Task: estimate the r2SCAN shifted to the HSE06 gap result for Na3AlS3 (P21/c).
Answer: zero-frequency electronic refractive index 1.92, electronic dielectric constant 3.69, n at 589 nm 1.98, long-wavelength refractive-index anisotropy 0.035, Δn at 589 nm 0.040 and constringence 23

Task: estimate the r2SCAN shifted to the HSE06 gap result for Ca6PN2Br3 (C2/m).
Answer: zero-frequency electronic refractive index 2.17, electronic dielectric constant 4.73, n at 589 nm 2.30, long-wavelength refractive-index anisotropy 0.004, Δn at 589 nm 0.024 and constringence 11

Task: estimate the r2SCAN shifted to the HSE06 gap result for Rb3HfF7 (Cm).
Answer: zero-frequency electronic refractive index 1.43, electronic dielectric constant 2.04, n at 589 nm 1.44, long-wavelength refractive-index anisotropy 0.001, Δn at 589 nm 0.001 and constringence 95

Task: estimate the r2SCAN shifted to the HSE06 gap result for Li3AgCl4 (Pmn21).
Answer: zero-frequency electronic refractive index 1.65, electronic dielectric constant 2.72, n at 589 nm 1.67, long-wavelength refractive-index anisotropy 0.006, Δn at 589 nm 0.007 and constringence 45

Q: What does r2SCAN shifted to the HSE06 gap give for Ca2MnN3 (P-1)?
A: The zero-frequency electronic refractive index is 2.72, the electronic dielectric constant is 7.41, the n at 589 nm is 3.18, the long-wavelength refractive-index anisotropy is 0.534, the Δn at 589 nm is 0.797 and the photon energy at which the direct absorption coefficient reaches 1 μm⁻¹ is 1.69 eV.

Q: What does r2SCAN shifted to the HSE06 gap give for NaLiScF5 (C2/c)?
A: The zero-frequency electronic refractive index is 1.40, the electronic dielectric constant is 1.96, the n at 589 nm is 1.41, the long-wavelength refractive-index anisotropy is 0.028, the Δn at 589 nm is 0.029 and the constringence is 84.

Task: estimate the r2SCAN+rVV10 shifted to the HSE06 gap result for C15H11Br2N3Zn (C2/c).
Answer: zero-frequency electronic refractive index 1.90, electronic dielectric constant 3.60, n at 589 nm 1.97, long-wavelength refractive-index anisotropy 0.415, Δn at 589 nm 0.493 and constringence 15

Task: estimate the r2SCAN+U shifted to the HSE06 gap result for MgCoSnO4 (Imma).
Answer: zero-frequency electronic refractive index 1.87, electronic dielectric constant 3.50, n at 589 nm 1.91, long-wavelength refractive-index anisotropy 0.035, Δn at 589 nm 0.038 and constringence 34

Q: What does r2SCAN shifted to the HSE06 gap give for Ca3Hf3MoN8 (R-3m)?
A: The zero-frequency electronic refractive index is 2.98, the electronic dielectric constant is 8.85, the n at 589 nm is 3.74, the long-wavelength refractive-index anisotropy is 0.400, the Δn at 589 nm is 0.634 and the photon energy at which the direct absorption coefficient reaches 1 μm⁻¹ is 1.55 eV.

Task: estimate the r2SCAN+U+rVV10 shifted to the HSE06 gap result for Tl2WBr4Cl2 (C2/m).
Answer: zero-frequency electronic refractive index 2.28, electronic dielectric constant 5.20, n at 589 nm 2.61, long-wavelength refractive-index anisotropy 0.134, Δn at 589 nm 0.482 and photon energy at which the direct absorption coefficient reaches 1 μm⁻¹ 2.10 eV

Q: What does r2SCAN+rVV10 shifted to the HSE06 gap give for SbSe2 (C2/m)?
A: The zero-frequency electronic refractive index is 3.53, the electronic dielectric constant is 12.5, the n at 589 nm is 4.40, the long-wavelength refractive-index anisotropy is 0.715, the Δn at 589 nm is 1.427 and the photon energy at which the direct absorption coefficient reaches 1 μm⁻¹ is 1.35 eV.

Task: estimate the r2SCAN+rVV10 shifted to the HSE06 gap result for C16H20O2 (P-1).
Answer: zero-frequency electronic refractive index 1.78, electronic dielectric constant 3.16, n at 589 nm 1.84, long-wavelength refractive-index anisotropy 0.363, Δn at 589 nm 0.436 and constringence 16

Task: estimate the r2SCAN+rVV10 shifted to the HSE06 gap result for CsKTiS3 (C2/c).
Answer: zero-frequency electronic refractive index 2.22, electronic dielectric constant 4.92, n at 589 nm 2.46, long-wavelength refractive-index anisotropy 0.255, Δn at 589 nm 0.467 and photon energy at which the direct absorption coefficient reaches 1 μm⁻¹ 2.37 eV

Q: What does r2SCAN+rVV10 shifted to the HSE06 gap give for NaInBr2 (Fd-3m)?
A: The zero-frequency electronic refractive index is 2.05, the electronic dielectric constant is 4.21, the n at 589 nm is 2.16, the constringence is 13, the photon energy at which the direct absorption coefficient reaches 1 μm⁻¹ is 3.58 eV and the theoretical absorption onset energy minus bandgap is 0.66 eV.

Q: What does r2SCAN shifted to the HSE06 gap give for Rb8ZrMo6O24 (C2/m)?
A: The zero-frequency electronic refractive index is 1.82, the electronic dielectric constant is 3.32, the n at 589 nm is 1.86, the long-wavelength refractive-index anisotropy is 0.033, the Δn at 589 nm is 0.035 and the constringence is 33.

Q: What does r2SCAN shifted to the HSE06 gap give for LaAcMgO4 (Cmcm)?
A: The zero-frequency electronic refractive index is 2.03, the electronic dielectric constant is 4.11, the n at 589 nm is 2.06, the long-wavelength refractive-index anisotropy is 0.070, the Δn at 589 nm is 0.072 and the constringence is 39.

Task: estimate the r2SCAN+U+rVV10 shifted to the HSE06 gap result for CsLiFe2I8 (P-3).
Answer: zero-frequency electronic refractive index 2.16, electronic dielectric constant 4.69, n at 589 nm 2.50, long-wavelength refractive-index anisotropy 0.015, Δn at 589 nm 0.026 and photon energy at which the direct absorption coefficient reaches 1 μm⁻¹ 2.34 eV

Q: What does r2SCAN+rVV10 shifted to the HSE06 gap give for KNpSn2Cl8 (P-1)?
A: The zero-frequency electronic refractive index is 1.85, the electronic dielectric constant is 3.42, the n at 589 nm is 1.90, the long-wavelength refractive-index anisotropy is 0.051, the Δn at 589 nm is 0.057 and the constringence is 25.

Q: What does r2SCAN shifted to the HSE06 gap give for Ho3ONSe2 (C2/m)?
A: The zero-frequency electronic refractive index is 2.43, the electronic dielectric constant is 5.89, the n at 589 nm is 2.56, the long-wavelength refractive-index anisotropy is 0.066, the Δn at 589 nm is 0.092 and the constringence is 14.

Q: What does r2SCAN shifted to the HSE06 gap give for K2PbGeO4 (Pmn21)?
A: The zero-frequency electronic refractive index is 1.82, the electronic dielectric constant is 3.32, the n at 589 nm is 1.87, the long-wavelength refractive-index anisotropy is 0.054, the Δn at 589 nm is 0.069 and the constringence is 23.

Q: What does r2SCAN shifted to the HSE06 gap give for BaUON2 (P4/mmm)?
A: The zero-frequency electronic refractive index is 2.85, the electronic dielectric constant is 8.11, the n at 589 nm is 3.11, the long-wavelength refractive-index anisotropy is 0.652, the Δn at 589 nm is 0.792 and the photon energy at which the direct absorption coefficient reaches 1 μm⁻¹ is 1.72 eV.

Q: What does r2SCAN+rVV10 shifted to the HSE06 gap give for RbNa3Be4Cl12 (R32)?
A: The zero-frequency electronic refractive index is 1.56, the electronic dielectric constant is 2.44, the n at 589 nm is 1.58, the long-wavelength refractive-index anisotropy is 0.057, the Δn at 589 nm is 0.060 and the constringence is 53.

Task: estimate the r2SCAN shifted to the HSE06 gap result for Sr2MgIrO6 (I4/m).
Answer: zero-frequency electronic refractive index 2.47, electronic dielectric constant 6.10, n at 589 nm 3.22, long-wavelength refractive-index anisotropy 0.090, Δn at 589 nm 0.393 and photon energy at which the direct absorption coefficient reaches 1 μm⁻¹ 2.09 eV

Task: estimate the r2SCAN+U shifted to the HSE06 gap result for Na3Cr3MoO8 (C2/m).
Answer: zero-frequency electronic refractive index 2.09, electronic dielectric constant 4.36, n at 589 nm 2.19, long-wavelength refractive-index anisotropy 0.252, Δn at 589 nm 0.318 and photon energy at which the direct absorption coefficient reaches 1 μm⁻¹ 2.48 eV